Calculated properties

| Crystal | Space group | Case | Method | Calculated band gap [eV] |
|---|---|---|---|---|
| BaCo2N2 | I4/mcm | (101) surface, 7.5 Å film | DFT-PBEsol | 0.00 |
| Rb2GeClI2Br | Immm | - | evGW0@r2SCAN | 2.44 |